Formula; Symmetry; Theory; Remark; Mixing energy relative to KCN and NaCN in the Pnma structure [meV/atom]
K3NaC4N4; Pm; DFT (PBEsol); doubtful: the cell and its end members may not have kept one structure; 4.396